At the G0W0@r2SCAN, with spin-orbit coupling where it matters, at 300 K level, Pd2S3 (space group Pmmn) shows a conduction-band density of states mass from G₀W₀ of 2.19 m_e.

According to G0W0@r2SCAN, with spin-orbit coupling where it matters, at 300 K, Bi2TiO5 (space group Cmc21, no. 36) (start: r²SCAN, carriers: electrons) has a conduction-band density of states mass from G₀W₀ of 0.37 m_e.

According to G0W0@r2SCAN, with spin-orbit coupling where it matters, at 300 K, TlBa2NbO6 (space group R-3) has a conduction-band density of states mass from G₀W₀ of 0.70 m_e.

At the G0W0@r2SCAN, with spin-orbit coupling where it matters, at 300 K level, ScAlCO (space group R-3m, no. 166) (start: r²SCAN, carriers: electrons) shows a conduction-band density of states mass from G₀W₀ of 2.40 m_e.

According to G0W0@r2SCAN, with spin-orbit coupling where it matters, at 300 K, KNaNb2Se4 (space group P-3m1, no. 164) (start: r²SCAN, carriers: electrons) has a conduction-band density of states mass from G₀W₀ of 2.60 m_e.

At the G0W0@r2SCAN, with spin-orbit coupling where it matters, at 300 K level, K2TaSbO6 (space group P4/mmm) shows a conduction-band density of states mass from G₀W₀ of 0.27 m_e.

According to G0W0@r2SCAN, with spin-orbit coupling where it matters, at 300 K, KNbSe2 (space group P-6m2, no. 187) has a conduction-band density of states mass from G₀W₀ of 3.06 m_e.

At the G0W0@r2SCAN, with spin-orbit coupling where it matters, at 300 K level, NaSc2PS2 (space group P-3m1) shows a conduction-band density of states mass from G₀W₀ of 1.41 m_e.

At the G0W0@r2SCAN, with spin-orbit coupling where it matters, at 300 K level, KNbS2 (space group P63/mmc) shows a conduction-band density of states mass from G₀W₀ of 2.39 m_e.

According to G0W0@r2SCAN, with spin-orbit coupling where it matters, at 300 K, ThHf8Se18 (space group R-3m, no. 166) (start: r²SCAN, carriers: electrons) has a conduction-band density of states mass from G₀W₀ of 2.25 m_e.

At the G0W0@r2SCAN, with spin-orbit coupling where it matters, at 300 K level, Pd2HfSe2S4 (space group P-3m1, no. 164) (start: r²SCAN, carriers: electrons) shows a conduction-band density of states mass from G₀W₀ of 3.72 m_e.

At the G0W0@r2SCAN, with spin-orbit coupling where it matters, at 300 K level, CaPdO3 (space group Cmcm, no. 63) (start: r²SCAN, carriers: electrons) shows a conduction-band density of states mass from G₀W₀ of 5.22 m_e.

At the G0W0@r2SCAN, with spin-orbit coupling where it matters, at 300 K level, ZnGeF6 (space group Fm-3m) (start: r²SCAN, carriers: electrons) shows a conduction-band density of states mass from G₀W₀ of 0.48 m_e.